DFT results

Ru3Te8 in #148, neutral point defect Ru_Te (3-fold site), cell size N_atoms = 33 by HISS → calculated largest gap near EF 0.223 eV, calculated energy separation between the highest filled and lowest empty states 0.019 eV